Computed values

Within PBEsol, Co5Pd(110) (P4/mmm, no. 123) (7.2 Å film) is found to have a magnetic moment per atom of 1.51 μB/atom.